First-principles data

r2SCAN, calibrated predicts that CsFeO4 [No. 62] has a ⁵⁷Fe isomer shift of -1.34 mm/s.